We ran HISS on the C-site vacancy in the interface region of SiO2 on a 4H-SiC(11-20) substrate (site coordinated to 4 Si in the 4H-SiC layer, at a distance of 0.7 Å from interface 1) (remark: one site in one model; includes a wider rearrangement of the stack; the same calculation in HSE06 missed its lab check) and found that its Et − Ev (-1/-2), 4H-SiC is 3.45 eV.